DFT results

We ran r²SCAN on the (001) surface of La₃B₂N₄ (Immm, No. 71) (slab: large) and found that its r²SCAN ΔE_ads(O) is -1.508 eV.
We ran r²SCAN on La₃Ni₄Si₄ (Immm, No. 71) (remark: −2.35 eV on another face) and found that its r²SCAN ΔE_ads(O) is -2.084 eV.
When the (10-10) surface of Mn12Ge5 (R32) is calculated with r²SCAN, the r²SCAN ΔE_ads(O) is -1.52 eV, the r²SCAN ΔE_ads(N) is -1.52 eV and the E_ads(N) − E_ads(O) (r2SCAN) is -0.001 eV.
We ran r²SCAN on the (131) surface of ZrGaGe (Cmcm) (slab: large) and found that its r²SCAN ΔE_ads(O) is -1.412 eV.
When the (010) surface of Mo2Cr (Cmcm) is calculated with r²SCAN, the r²SCAN ΔE_ads(O) is -2.13 eV, the r²SCAN ΔE_ads(C) is 1.01 eV and the E_ads(C) − E_ads(O) (r2SCAN) is 3.14 eV.
When the (010) surface of Ag₂GeTe₂Se (Imm2, No. 44) is calculated with r²SCAN, the r²SCAN ΔE_ads(O) is 1.579 eV, the E_ads of OOH (r2SCAN) is 4.01 eV and the r2SCAN adsorption energy of O relative to that of OOH is -2.43 eV.
When the (001) surface of Zr₄Cu₃As₈ (P4̄m2, No. 115) is calculated with r²SCAN, the r²SCAN ΔE_ads(O) is -0.346 eV, the E_ads of OOH (r2SCAN) is 2.83 eV and the r2SCAN adsorption energy of O relative to that of OOH is -3.18 eV.
We ran r²SCAN on the (100) surface of antiperovskite Fe₃PtN and found that its r²SCAN ΔE_ads(O) is 0.039 eV.
We ran r²SCAN on the (10-1) surface of Ti2S3 (C2/m) and found that its r²SCAN ΔE_ads(O) is -0.50 eV, its E_ads of OH (r2SCAN) is -0.73 eV and its r2SCAN adsorption energy of O relative to that of OH is 0.23 eV.
We ran r²SCAN on the (110) surface of Nb₂ReOs (Fm3̄m, No. 225) (slab: large) and found that its r²SCAN ΔE_ads(O) is -2.426 eV.
When the (014) surface of ordered TiGe₀.₂₅Si₀.₇₅ (P2₁/m, No. 11) is calculated with r²SCAN, the r²SCAN ΔE_ads(O) is -1.586 eV.
When the (201̄) surface of Hf₂CoGe₂ (C2/m, No. 12) is calculated with r²SCAN, the r²SCAN ΔE_ads(O) is -1.756 eV.
We ran r²SCAN on the (111) surface of TaGa (Cmcm, No. 63) (slab: large) and found that its r²SCAN ΔE_ads(O) is -1.56 eV.
We ran r²SCAN on the (100) surface of Fe₂CoAl (P4/nmm, No. 129) (slab: large) and found that its r²SCAN ΔE_ads(O) is -1.262 eV.
When the (001) surface of Gd5Ni2Bi (I4/mcm) (slab: large) is calculated with r²SCAN, the r²SCAN ΔE_ads(O) is -3.012 eV.
When the (001) surface of TaPd7 (I4/mmm) is calculated with r²SCAN, the r²SCAN ΔE_ads(O) is 1.17 eV, the E_ads of CO (r2SCAN) is -2.03 eV and the r2SCAN adsorption energy of O relative to that of CO is 3.20 eV.